Calculations on Co₂CaGeAs [I4mm, #107] with r²SCAN yield a mean Bader basin volume V_Bader of Ca of 13.1 Å^3, a mean Bader basin volume V_Bader of Co of 13.7 Å^3, a mean Bader basin volume V_Bader of Ge of 19.3 Å^3 and a mean Bader basin volume V_Bader of As of 21.1 Å^3. With r²SCAN, we obtain for CaRh4As2 [P42/mnm] a mean Bader basin volume V_Bader of Ca of 12.8 Å^3, a mean Bader basin volume V_Bader of Rh of 16.8 Å^3 and a mean Bader basin volume V_Bader of As of 16.8 Å^3. With r²SCAN, we obtain for SnV₆Ge [Pm3̄, #200] a mean Bader basin volume V_Bader of V of 12.2 Å^3, a mean Bader basin volume V_Bader of Sn of 21.5 Å^3 and a mean Bader basin volume V_Bader of Ge of 18.7 Å^3. Calculations on Al₈Ca₃ [Immm, #71] with r²SCAN yield a mean Bader basin volume V_Bader of Ca of 15.0 Å^3 and a mean Bader basin volume V_Bader of Al of 25.3 Å^3. With r²SCAN, we obtain for magnesium aluminate [P3m1, #156] a mean Bader basin volume V_Bader of Mg of 4.9 Å^3, a mean Bader basin volume V_Bader of Al of 3.2 Å^3 and a mean Bader basin volume V_Bader of O of 13.7 Å^3. With r²SCAN, we obtain for Ni₆V₇ [R3̄m, #166] a mean Bader basin volume V_Bader of V of 11.4 Å^3 and a mean Bader basin volume V_Bader of Ni of 13.0 Å^3. With r2SCAN+rVV10, we obtain for NpCl6 [R-3] a mean Bader basin volume V_Bader of Np of 15.9 Å^3 and a mean Bader basin volume V_Bader of Cl of 30.3 Å^3. With r2SCAN+rVV10, we obtain for C₄O₈N₈Cl₄ [P2₁/c, #14] a mean Bader basin volume V_Bader of C of 5.6 Å^3, a mean Bader basin volume V_Bader of O of 15.5 Å^3, a mean Bader basin volume V_Bader of N of 9.5 Å^3 and a mean Bader basin volume V_Bader of Cl of 27.0 Å^3.